Computed values

We ran r2SCAN+rVV10 on amorphous Si67Al33 oxide (remark: a learned potential made the glass; this method failed its lab check; its conductivities tend to be low) and found that its 600 K thermal conductivity by the Allen-Feldman (AF) method is 1.11 W/m-K.

We ran r2SCAN+rVV10 on amorphous Si72Zn28 oxide (remark: a learned potential made the glass; this method failed its lab check; its conductivities tend to be low) and found that its 600 K thermal conductivity by the Allen-Feldman (AF) method is 0.902 W/m-K.

We ran r2SCAN+rVV10 on Sn11As14Te75 glass (remark: a learned potential made the glass; this method failed its lab check; its conductivities tend to be low) and found that its 600 K thermal conductivity by the Allen-Feldman (AF) method is 0.144 W/m-K.

We ran r2SCAN+rVV10 on 35.7Al2O3·19.4K2O·24.8SiO2·20.2SrO glass (remark: a learned potential made the glass; this method failed its lab check; its conductivities tend to be low) and found that its 100 K thermal conductivity by the Allen-Feldman (AF) method is 0.385 W/m-K, its 150 K thermal conductivity by the Allen-Feldman (AF) method is 0.511 W/m-K, its 200 K thermal conductivity by the Allen-Feldman (AF) method is 0.596 W/m-K, its 250 K thermal conductivity by the Allen-Feldman (AF) method is 0.655 W/m-K, its 400 K thermal conductivity by the Allen-Feldman (AF) method is 0.754 W/m-K and its 500 K thermal conductivity by the Allen-Feldman (AF) method is 0.787 W/m-K.

When (GeO2)0.68(TiO2)0.32 glass is calculated with r2SCAN+rVV10 (remark: a learned potential made the glass; this method failed its lab check; its conductivities tend to be low), the 100 K thermal conductivity by the Allen-Feldman (AF) method is 0.416 W/m-K, the 150 K thermal conductivity by the Allen-Feldman (AF) method is 0.542 W/m-K, the 200 K thermal conductivity by the Allen-Feldman (AF) method is 0.623 W/m-K, the 250 K thermal conductivity by the Allen-Feldman (AF) method is 0.680 W/m-K, the 400 K thermal conductivity by the Allen-Feldman (AF) method is 0.779 W/m-K and the 500 K thermal conductivity by the Allen-Feldman (AF) method is 0.813 W/m-K.

When (HfO2)0.907(Al2O3)0.093 glass is calculated with r2SCAN+rVV10 (remark: a learned potential made the glass; this method failed its lab check; its conductivities tend to be low), the 600 K thermal conductivity by the Allen-Feldman (AF) method is 1.04 W/m-K.

We ran r2SCAN+rVV10 on Al0.56Hf0.44O0.688N0.688 glass (remark: a learned potential made the glass; this method failed its lab check; its conductivities tend to be low) and found that its 100 K thermal conductivity by the Allen-Feldman (AF) method is 0.335 W/m-K, its 150 K thermal conductivity by the Allen-Feldman (AF) method is 0.491 W/m-K, its 200 K thermal conductivity by the Allen-Feldman (AF) method is 0.619 W/m-K, its 250 K thermal conductivity by the Allen-Feldman (AF) method is 0.719 W/m-K, its 400 K thermal conductivity by the Allen-Feldman (AF) method is 0.894 W/m-K and its 500 K thermal conductivity by the Allen-Feldman (AF) method is 0.952 W/m-K.

We ran r2SCAN+rVV10 on (ZnO)0.63(SnO2)0.283(In2O3)0.087 glass (remark: a learned potential made the glass; this method failed its lab check; its conductivities tend to be low) and found that its 600 K thermal conductivity by the Allen-Feldman (AF) method is 0.881 W/m-K.

We ran r2SCAN+rVV10 on (ZrO2)0.7(TiO2)0.3 glass (remark: a learned potential made the glass; this method failed its lab check; its conductivities tend to be low) and found that its 100 K thermal conductivity by the Allen-Feldman (AF) method is 0.502 W/m-K, its 150 K thermal conductivity by the Allen-Feldman (AF) method is 0.733 W/m-K, its 200 K thermal conductivity by the Allen-Feldman (AF) method is 0.899 W/m-K, its 250 K thermal conductivity by the Allen-Feldman (AF) method is 1.02 W/m-K, its 400 K thermal conductivity by the Allen-Feldman (AF) method is 1.20 W/m-K and its 500 K thermal conductivity by the Allen-Feldman (AF) method is 1.25 W/m-K.

When 65Ta2O5·35Sc2O3 glass is calculated with r2SCAN+rVV10 (remark: a learned potential made the glass; this method failed its lab check; its conductivities tend to be low), the 600 K thermal conductivity by the Allen-Feldman (AF) method is 0.955 W/m-K.

When amorphous Si77B18C5 at 2.479 g/cm³ is calculated with r2SCAN+rVV10 (remark: a learned potential made the glass; this method failed its lab check; its conductivities tend to be low), the 600 K thermal conductivity by the Allen-Feldman (AF) method is 0.819 W/m-K.

We ran r2SCAN+rVV10 on Si16B36N27H21 glass (at.%, ρ = 2.786 g/cm³) (remark: a learned potential made the glass; the glass is under strong stress; this method failed its lab check; its conductivities tend to be low) and found that its 600 K thermal conductivity by the Allen-Feldman (AF) method is 1.67 W/m-K.